* baddeleyite (ZrO2), pair made of an interstitial H atom and an Y-for-Zr substitution, charge +1, spin 1/2, about C1 symmetry, nucleus: O with 3 Zr at 2.14 to 2.17 Å and 1 O at 2.31 Å, 2.31 Å from the atom with the most spin: DD-PBE0 on HSE06 geometries (remark: a lower, rearranged state exists) isotropic ¹⁷O hyperfine coupling a -53.5 MHz, axial ¹⁷O hyperfine coupling b (A∥ = a + 2b) -68.7 MHz, quadrupole coupling eQVzz/h of ¹⁷O -7.14 MHz, net spin on the atom (in its Voronoi cell) 0.433 electrons
* monoclinic HfO2 in P2_1/c, #14, pair made of an interstitial H atom and a Hf-site vacancy, spin magnetic moments of 1 and 0 μB in charge states 0 and -1, respectively: DFT-HSE06 (remark: such values missed their lab check) relaxation energy (charge 0, from the geometry of charge -1) 1.44 eV, Huang Rhys factor (charge 0, from the geometry of charge -1) 42, effective phonon energy (charge 0, along the 0/-1 configuration coordinate) 30 meV, relaxation energy (charge -1, from the geometry of charge 0) 1.58 eV, Huang Rhys factor (charge -1, from the geometry of charge 0) 46, effective phonon energy (charge -1, along the 0/-1 configuration coordinate) 31 meV
* non-crystalline In-Ga oxide of metal composition In:Ga = 1:5, O atom (of a hydroxyl; neighbours Ga at 1.83 Å (which has 4 O), Ga at 2.07 Å (5 O); H at 0.983 Å; 0.98 Å from the defect) at interstitial H (charge +1; as a hydroxyl; nearest metals Ga at 2.3 Å, Ga at 2.6 Å, Ga at 2.6 Å, Ga at 2.7 Å and Ga at 2.9 Å): r2SCAN with a full core hole (remark: such values missed their lab check; a learned potential made the glass) shift of the onset of the O K-edge absorption (relative to the same atom without the defect) 1.91 eV, shift of the centroid of the O K-edge absorption (relative to the same atom without the defect) 0.75 eV
* GaP, Ga-site vacancy, spin magnetic moments of 1 and 0 μB in charge states -2 and -3, respectively: DD-r2SCAN mass-weighted displacement ΔQ between the charge states (-2/-3) 2.66 amu^½ Å, largest displacement of an atom between the charge states (-2/-3) 0.23 Å
* non-crystalline Ga-Zn oxide of metal composition Ga:Zn = 1:1, Zn atom (bonded to 3 O and 1 H; to 4 O without the defect; 1.73 Å from the defect) at an O vacancy with one H 2.2 Å away (charge -1; as H on metal; the missing O was bonded to 1 Ga and 3 Zn; the metals nearest to the vacant site are Ga at 1.5 Å, Zn at 1.7 Å, Zn at 1.8 Å, Zn at 2.0 Å and Ga at 3.3 Å): HSE06 on r2SCAN geometries (remark: such values missed their lab check; a learned potential made the glass; metals trap two of the electrons) quadrupole coupling C_Q of ⁶⁷Zn -11.6 MHz
* SiO2 on Si(001) under 1.5% biaxial compression, Si atom (bonded to 1 O at 1.62 Å and 3 Si at 2.30 to 2.31 Å; bonded to the added O; 7.4 Å into the Si from the interface) at interstitial O (charge 0; 8.1 Å into the Si from the interface) in a stack: PBEsol ΔSCF on HSE06 geometries (remark: atoms' shifts narrowly missed their lab check; one small model of the interface; the frozen core made Si's shifts 12% too large in test molecules) core-level Si 2p binding-energy shift (relative to the mean line inside the Si without the defect) 0.42 eV, initial-state part of the Si 2p shift (relative to the mean line inside the Si without the defect) 0.14 eV, final-state (screening) part of the Si 2p shift (relative to the mean line inside the Si without the defect) 0.28 eV
* CaF2 in Fm-3m, V migration by the interstitial mechanism, path: the lowest for long-range travel, charge +2: DFT-r2SCAN (remark: depends on the cell's size; not checked against measurements) migration barrier 2.55 eV, migration volume (positive if pressure raises the barrier) 13.0 Å³
* elementary step Rh(hfac)(CO)2* → Rh(CF3C(O)CC(CF3)O)(CO)2* + H* on CO-precovered Rh(211) (5.6 CO/nm²), 1.78 nm² cell, hfac: hexafluoroacetylacetonate: RPBE//rev-vdW-DF2 energy of the transition state relative to the gas-phase reactant 2.48 eV
* gaseous VCl3(OtBu), name: (tert-butoxo)trichlorovanadium: r2SCAN-D4//ωB97X-D3(BJ) (remark: not checked against measurements) vertical ionization energy 8.01 eV, adiabatic ionization energy 7.72 eV, vertical electron affinity 2.15 eV, adiabatic electron affinity 2.80 eV, anion vertical detachment energy 3.20 eV
* InSb (F-43m) with Bi on 3.12% of the Sb sites (4.5×10²⁰ cm⁻³), periodic array of neutral dopants, at the undoped r2SCAN+rVV10 lattice, no spin-orbit coupling: TASK on r2SCAN geometries (remark: not checked against measurements) number of free carriers per dopant in the host's bands 0.00
* zinc-blende GaAs in F-43m, N on As's site next to Te on As's site, charge +1, Cs symmetry, local vibrational mode: the 2nd highest of 3: HSE06 at r2SCAN's lattice harmonic wavenumber (64-site cell, one k-point) 455 cm-1
* SiI3N(C(CH3)(NCH(CH3)2))(CH(CH3)2) adsorbed on Ni/Si-terminated NiSi(010) (axes b < a < c): rev-vdW-DF2 (remark: this method missed its lab check; the surface itself rearranges; a lower, chelated state may have been missed) adsorption energy (negative if bound) -0.93 eV, formation energy (against CH4(g), NH3(g), SiH4(g), HI(g) and H2(g)) 3.15 eV
* AlN, Ir-for-Al substitution, -1 charge state with 3 unpaired e⁻: DFT-r2SCAN displacement of Ir from the lattice site 0.15 Å
* amorphous InGa3Zn2O8 capped with amorphous HfO2, Al on Ga's site with added H (charge +1; 1.4 Å into the amorphous InGa3Zn2O8 from the interface; nearest its centre are Al at 1.6 Å, H at 1.6 Å and O at 1.8 Å) in a stack: PBEsol on HSE06 geometries (remark: atoms' shifts narrowly missed their lab check; one small model of the interface) initial-state Ga 2p binding-energy shift caused by the defect (one atom 3.8 Å from the defect's centre) 0.16 eV, initial-state Hf 4f binding-energy shift caused by the defect (one atom 3.9 Å from the defect's centre) 0.14 eV, initial-state O 1s binding-energy shift caused by the defect (one atom 4.0 Å from the defect's centre) 0.19 eV, initial-state Zn 2p binding-energy shift caused by the defect (one atom 4.2 Å from the defect's centre) 0.14 eV, initial-state O 1s binding-energy shift caused by the defect (one atom 4.2 Å from the defect's centre) 0.21 eV
* MoN in Pnma, #62, Na solute, chemical-potential range limited by precipitation of the pure elements or by vacancies forming spontaneously, without other compounds as competing phases: DFT-r2SCAN (remark: this method missed its lab check; the perfect host can distort, which makes this less sure; this route is in doubt) equilibrium activation energy of diffusion by Mo vacancies, from its most stable site (Mo-rich) 3.58 eV, equilibrium activation energy of diffusion by Mo vacancies, from its most stable site (N-rich) 2.55 eV
* interstitial hydrogen near the interface between GeO2 and Ge(111), 5.8 Å into the amorphous GeO2 from interface 1, bonded to 1 O at charge +1, bonded to 1 O at charge -1, Fermi level at the VBM of Ge, against H2 molecules: HISS (remark: one site in one model; the H stays a proton, with its electrons on the stack's own atoms; not checked against measurements) formation energy (charge 0) 1.27 eV
* the gas-phase dissociative electron attachment e⁻ + YCl3(thf) → YCl2(thf) + Cl⁻, thf: tetrahydrofuran: B2GP-PLYP-D3(BJ)//ωB97X-D3(BJ) (remark: not checked against measurements) thermochemical threshold energy at 0 K 2.20 eV
* otherwise clean (11-20)-oriented InN surface, reaction C2H5* + H* → C2H6(g) (recombinative desorption) at two bonded surface atoms (In-C2H5 and N-H), cell cross-section 1.40 nm² parallel to the surface: RPBE//r2SCAN+rVV10 (remark: not checked against measurements) reaction energy (to the separated products) 0.40 eV, reaction energy (to the adsorbed products, before desorption) 0.59 eV, desorption energy of the gaseous product -0.19 eV
* low-density amorphous InGaZnO4 (4.75 g/cm³), O atom (neighbours Ga at 1.81 Å (which has 3 O), Ga at 1.91 Å (4 O), In at 2.22 Å (5 O); 3.14 Å from the defect) at an O vacancy (charge +2; the missing O was bonded to 1 In and 1 Ga; nearest metals In at 2.4 Å, Ga at 2.5 Å, In at 3.0 Å, Ga at 3.3 Å and Zn at 3.3 Å), broadening of 1 eV, energy axis shifted so the ZnO peak matches experiment: r2SCAN with half a core hole (remark: not checked against measurements; a learned potential made the glass; includes a lasting rearrangement of the glass) peak cross-section of the O K-edge absorption (1st of 4 peaks) 1.28 Mb, peak cross-section of the O K-edge absorption (2nd of 4 peaks) 0.84 Mb, peak cross-section of the O K-edge absorption (3rd of 4 peaks) 0.66 Mb, peak cross-section of the O K-edge absorption (4th of 4 peaks) 0.52 Mb
* O vacancy near the interface of Hf0.5Zr0.5O2/SiO2 on the Si(001) substrate, lower Si(001) face, interface 4 with a-SiO2, site 1.0 Å into the SiO2, bonded to 2 Si: HISS (remark: one site in one model; not converged with the cell's size; the same calculation in HSE06 missed its lab check) effective correlation energy U (charge +1) -1.59 eV
* tetragonal perovskite PbTiO3, vanadium-for-Pb substitution: DD-RSH-CAM (remark: this method missed its lab check) highest stable charge 3 e, lowest stable charge -1 e
* aqueous H3PO4 plus H3O⁺ cleavage of the Si-O bond at Si(OH)2-O in the strained SiO2 ring model Si(OH)2O(SiH2O)2, 3 additional explicit water molecules, 1 M preassociated etchant, associative pathway: ωB97M-V/C-PCM//B3LYP-D4 (remark: this method missed its lab check; the change with temperature is unreliable) log10 of the Eyring rate per bond in s⁻¹ (80 °C, 1 mol/L of preassociated etchant) -0.2, log10 of the Eyring rate per bond in s⁻¹ (160 °C, 1 mol/L of preassociated etchant) 0.0
* WN in Pm-3m, #221, Ta_i diffusion: DFT-r2SCAN (remark: not checked against measurements) migration barrier (along [001]) 7.65 eV, upper bound on the migration barrier (in all three dimensions) 7.70 eV, solution energy at the highest saddle (against bulk Ta) 7.15 eV
* product complex of the gas-phase protolysis Ti(N(CH3)2)2Cl2 + HI → Ti(N(CH3)2)Cl2I + HN(CH3)2, multiplicity: singlet: ωB97X-D3(BJ) Ti-N distance (bond that the reaction breaks) 2.35 Å, Ti-N Mayer bond order (bond that the reaction breaks) 0.35, H-I distance (bond that the reaction breaks) 3.04 Å, H-I Mayer bond order (bond that the reaction breaks) 0.00, Ti-I distance (bond that the reaction forms) 2.62 Å, Ti-I Mayer bond order (bond that the reaction forms) 1.01